Computed values

[HISS] NaFeO6I (P312), (11-20) surface, 10.0 Å film: magnetic moment per atom = 0.33 μ_B/atom
[r²SCAN] Ti2NiAl3 (10-10) (No. 194), 4.4-Å-thick slab: magnetic moment per atom = 0.43 μ_B/atom
[PBEsol+SOC] Ni4Au3 (No. 139): magnetic moment per atom = 0.28 μ_B/atom
[r²SCAN] TaFeRhZn (110) (No. 216), 10.6-Å-thick slab: magnetic moment per atom = 0.27 μ_B/atom
[PBEsol] MnNiGe (001) (No. 62), 3.5-Å-thick slab: magnetic moment per atom = 1.35 μ_B/atom
[HSE06] CoNi2Cu (11-20) (No. 166), 3.7-Å-thick slab (remark: doubtful: the run may have ended in a false, metastable or unconverged electronic or spin state): magnetic moment per atom = 0.93 μ_B/atom
[HSE06] MnPt2Ni9, (0001) thin film, ~12 Å thick ({111} of the parent cubic lattice), outermost Ni replaced by Pd: magnetic moment per atom = 0.90 μ_B/atom
[PBEsol] FeMn2Co3Pt4 (No. 38): magnetic moment per atom = 1.57 μ_B/atom
[HSE06] Mn2Hf3S8 (No. 12): magnetic moment per atom = 0.77 μ_B/atom
[PBEsol] Mg3Gd2Ni2 (110) (No. 65), 7.6-Å-thick slab: magnetic moment per atom = 2.07 μ_B/atom
[r²SCAN] FeCo4Ni2 (11-20) (No. 160), 6.1-Å-thick slab: magnetic moment per atom = 1.71 μ_B/atom
[HSE06] Ti4CoZn3 (110) (No. 123), 4.3-Å-thick slab: magnetic moment per atom = 0.50 μ_B/atom
[PBEsol] Co4Pd3 (100) (No. 71), 5.2-Å-thick slab: magnetic moment per atom = 1.19 μ_B/atom
[HSE06] AmOCl (100) (No. 129), 9.9-Å-thick slab: magnetic moment per atom = 2.00 μ_B/atom
[r²SCAN] MnFe7 (100) (No. 139), 7.9-Å-thick slab: magnetic moment per atom = 2.90 μ_B/atom
[HSE03] Ru3Pt2Ni (010) (No. 8), 4.1-Å-thick slab: magnetic moment per atom = 0.86 μ_B/atom